First-principles data

Cl at the coincidence interface of Mo(110) with two sheets of graphene, one solute atom per 1.12 nm², matched at 16:22 surface cells, rotated by 6.2°, graphene strained by -0.1% and -2.6% by r2SCAN+rVV10 (remark: the same calculation in r2SCAN missed its lab check; an idealized interface, with no sites tried inside the graphene; a lower, rearranged form isn't counted) -> free-surface minus interface segregation energy per solute atom (Rice-Wang, negative = embrittling), with the solute on the Mo fracture surface -2.76 eV, W_sep(segregated) − W_sep(clean), solute on the Mo free surface -0.40 J m⁻²